r2SCAN gives [1-210]-tilt (30-31) symmetric grain boundary in hexagonal close-packed titanium (remark: not checked against measurements; r2SCAN puts another bulk phase lower; may depend on the cell's size) a W<sub>sep</sub> of 3.60 J m-2.
PBE0-D3(BJ)//ωB97X-D3(BJ) predicts that electron-impact cracking of Cr(C<sub>6</sub>H<sub>6</sub>)(CO)<sub>2</sub> gas to Cr(C<sub>6</sub>H<sub>6</sub>)(CO)⁺ + CO + 2e⁻ (remark: not checked against measurements; a ground state's spin is unsure) has an E<sub>th</sub> (thermochemical, 0 K) of 6.79 eV.
r2SCAN predicts that interstitial C at the Frank partial of vacancy type in Si (space group Fd-3m) (Burgers vector 1/3⟨111⟩, line along ⟨110⟩, fault plane (111), core structure: 5/7 ring, with every atom fourfold, one defect per 15.4 Å of line) (remark: this method missed its lab check) has an E<sub>b</sub> to the dislocation (q = 0, E<sub>b</sub> > 0 attractive) of 2.58 eV.
HISS predicts that a Si vacancy near the interface of Hf0.5Zr0.5O2/SiO2 on Si(001) (1.7 Å into the Si from interface 1, the upper (001) face of Si against SiO2, at a site bonded to 4 Si) (remark: one site in one model; the defect moves or rebonds away from this site; includes a wider rearrangement of the stack; the same calculation in HSE06 missed its lab check) has a thermodynamic transition level ε(+2/0) relative to the Si valence band maximum of 0.09 eV.
HSE06-D3(BJ)//r2SCAN+rVV10 with a CCSD(T) cluster correction gives the reaction O-SiCl3* + H2 → O-SiHCl2* + HCl (co-reactant's ligand exchange; following O-H* + SiCl4 → O-SiCl3* + HCl; the grafted Si is bonded to one O of the surface) on α-cristobalite SiO<sub>2</sub>(101) at a hydroxyl coverage of 4.9 nm⁻² (one OH per silanol Si) (1.63 nm² surface cell) (remark: r2SCAN+rVV10 missed its lab check on barriers) an activation energy from the adsorbed state of 2.47 eV, a relative energy of the TS (separated reactants = 0) of 2.40 eV, a reverse activation energy relative to the adsorbed products of 1.77 eV and an overall barrier height including desorption, max(E<sub>j</sub> − E<sub>i</sub>) over all states i and later states j of 2.47 eV.
ωB97M-V/SMD//B3LYP-D4 predicts that the aqueous-phase scission of the Si-C linkage by HF<sub>2</sub>⁻ in the Si(OH)<sub>3</sub>-CH<sub>3</sub> cluster representing an organosilicate low-κ dielectric (cluster-continuum, 1 added explicit waters, etchant at 1 M, addition–elimination via an adduct) (remark: this method missed its lab check; with so few waters the separated reactants lie too high, so the etchant seems too reactive) has a G<sub>rel</sub> of the reactant complex (RC) at 25 °C, with the infinitely separated reactants set to zero of 7.2 kJ/mol, a free energy of the Si–F bond-forming transition state TS1 relative to the isolated reactants at 25 °C of 55.3 kJ/mol, a Gibbs free energy change for forming the intermediate adduct from the separated reactants at 25 °C of 40.2 kJ/mol, a G<sub>rel</sub>(TS2) at 25 °C (Si–C bond rupture and H transfer, separated reactants = 0) of 147.5 kJ/mol and a ΔG of the product complex vs. separated reactants (25 °C) of -82.0 kJ/mol.
transition-state theory on r2SCAN+rVV10 gives the reaction N-AlEt2* + NH2 → N-AlEt(CH2CH2)* + NH3 (hydrogen abstraction by a radical; following N-H* + AlEt3 → N-AlEt2* + C2H6; the grafted Al is bonded to one N and one NH2 of the surface) on AlN(10-10) with every surface Al capped by one NH<sub>2</sub> and every surface N by one H (0.93 nm² surface cell) (remark: not checked against measurements) a log10 of the number of barrier crossings per second per free site from the gas at 1 Torr and 100 °C of 5.0, a log10 of the number of barrier crossings per second per free site from the gas at 1 Torr and 200 °C of 4.6, a log10 of the number of barrier crossings per second per free site from the gas at 1 Torr and 300 °C of 4.5, a log10 of the number of barrier crossings per second per free site from the gas at 1 Torr and 400 °C of 4.4, a log10 k for the surface reaction of the adsorbed reactant (k in s⁻¹, 100 °C) of 10.2 and a log10 k for the surface reaction of the adsorbed reactant (k in s⁻¹, 200 °C) of 10.8.
rev-vdW-DF2//r2SCAN+rVV10 predicts that the etch step *OH + *OH → *O + H2O(g) (H2O forming from OH and a neighbouring OH; once the site has reacted with 2 HF) on bixbyite-structured In<sub>2</sub>O<sub>3</sub> (111) surface without adsorbates (1.78 nm² supercell) (remark: not checked against measurements; the initial surface may have a lower form; the product is barely a minimum) has a ΔE to the adsorbed products, before desorption of 1.35 eV.
ωB97M-V//ωB97X-D3(BJ) gives the gas-phase dissociative ionization e⁻ + Ti(NMe2)(OH)3 → Ti(OH)3 + NMe2⁺ (rearranged) + 2 e⁻ (remark: not checked against measurements) an E<sub>th</sub> (thermochemical, 0 K) of 8.61 eV.
r2SCAN+rVV10 predicts that the NiAl(110)-supported Mn_2 cluster (bare support) (energetically best arrangement flat on the substrate) has a shortest Mn-Mn internuclear distance in the cluster of 3.08 Å, a shortest bond length to surface Ni of 2.39 Å, a cluster charge by Bader (QTAIM) partitioning of 0.80 e, a cluster-projected net spin moment, Hirshfeld scheme of 9.4 μ_B and a cluster adhesion energy referenced to the unrelaxed gas-phase cluster in its supported shape (positive means bound) of 5.56 eV.
rev-vdW-DF2 predicts that CHOH adsorbed on Ru(0001) precovered with 11.8 F per nm² (1.02 nm² cell) (remark: this method missed its lab check on clean surfaces) has a formation energy relative to CH<sub>4</sub>(g), H<sub>2</sub>O(g) and H<sub>2</sub>(g) of 1.34 eV.
RPBE//r2SCAN+rVV10 gives the reaction Al(acnac)2* + F* → AlF(acnac)2(g) (acnac = 4-iminopent-2-en-2-olate) at the added Al atom (originally bonded to 5 F) on α-AlF3(01-12) with one added AlF3 unit (1.92 nm² cell) (remark: not checked against measurements) a desorption energy of the volatile etch product of 1.27 eV.
r2SCAN+rVV10 predicts that the band of the antisymmetric Pt-C stretch of CH3 bonded to Pt (one mode per cell) at the reacting site after the step Pt(MeCp)Me3 → Pt(MeCp)Me2* + Me* on Ir(111) with no preadsorbed species (1.0 nm² supercell) (remark: other bonds also changed, which the equation doesn't show; the product may have lower forms) has an average interatomic distance in the bonds that stretch of 2.087 Å and an axial component of the bond's Cartesian interatomic force constant of 8.3 eV/Å².
r2SCAN+rVV10//rev-vdW-DF2 gives gaseous ZnC10H15 in the saturated vapor over solid Zn2(C5Me5)2 (molecular crystal in the P-1 structure, primitive cell of 2 formula units) (remark: the same calculation in rev-vdW-DF2 missed its lab check on differences between like compounds; melting and decomposition are ignored; a very soft mode may overstate the entropy and pressure) a mol. frac. at temp. where VP is 1 Torr of 3.8e-11.
r2SCAN gives Mg on Ti's site next to N on O's site in anatase TiO2 (space group I41/amd) (charge 0, C1 symmetry) a length of the defect's N-O bond of 1.372 Å and a net spin magnetic moment of 1 μ_B.
rev-vdW-DF2 gives SiBr2Cl adsorbed on Si-terminated HfSi(210) (axes b < c < a) (remark: some starts fell apart, so it may be short-lived) a Bader net charge Q<sub>ads</sub> of -0.79 e, a change in work function due to adsorption of one adsorbate per 1.07 nm² of 0.48 eV and an ω<sub>max</sub> of the adsorbate (harmonic) of 485 1/cm.